1. Ta solute atom at the [1-10]-axis Σ11 symmetric tilt CSL boundary on the (332) plane of fcc Cu, one segregated atom for every 1.20 nm² of boundary: r²SCAN (remark: only its sign was checked against measurements) change in Griffith work of interfacial separation per solute atom (Rice-Wang, negative if embrittling), solute kept at the site where cleavage finds it 0.75 eV, change in the Griffith work of interfacial separation due to the solute (solute left at the site where cleavage finds it) 0.10 J m-2
2. zirconium impurity at the CSL Σ3 (112)[1-10] symmetric tilt boundary in face-centred cubic rhodium, one segregated atom for every 0.71 nm² of boundary: r²SCAN (remark: only its sign was checked against measurements) Rice-Wang change in work of separation per solute atom, solute at its most stable site on either fracture surface (negative if embrittling) -0.17 eV, change in work of separation per unit area (solute at its most stable site on either fracture surface) -0.04 J m-2
3. Pd at a Σ = 5 (001) twist boundary in bcc Mo, one segregated atom for every 0.99 nm² of boundary: GGA-PBEsol (remark: only its sign in r2SCAN was checked against measurements) Rice-Wang change in work of separation per solute atom, solute at its most stable site on either fracture surface (negative if embrittling) -0.97 eV